We ran r2SCAN meta-GGA on Cs4CuCdSnAs [P21/m] and found that its calculated Eg^dir is 0.52 eV.
When a (11-20) slab of BiInO3 (bismuth indate) [R3c] is calculated with r2SCAN meta-GGA, the γ_surf is 1.0 J/m^2.